Simulation summary

Sr$_{2}$CuAg$_{3}$ (Fmmm, no. 69) by r²SCAN → number of electrons in occupied 3d states per Cu atom 9.9, E$_{F}$-referenced center of mass of the occupied Cu 3d partial DOS -2.57 eV, number of electrons in occupied 4d states per Ag atom 9.9, E$_{F}$-referenced center of mass of the occupied Ag 4d partial DOS -5.07 eV